First-principles data

| Compound | Symmetry | Case | expt. | Method | Calculated max. energy gap near EF [eV] | Calculated HOMO-LUMO gap [eV] |
|---|---|---|---|---|---|---|
| carbon (C) | I4_1/amd | H_i^{×} center, 32-atom simulation cell, -1% equibiaxial strain parallel to (001) | undoped C (diamond, Fd-3m): band gap 5.5 eV (298 K) | SCC-DFTB (tight binding) | 4.099 | 0.000 |